Computed values

GFN1-xTB (tight binding) predicts that Ga5AlP2As4 in R3 (+1.2% uniaxial strain along [1-100]) has a V/N of 23.2 Å³ per atom.
HSE06+D3 predicts that COS in R3m (at 3 GPa) has a relative change in volume ΔV/V_0 of -23.78 %.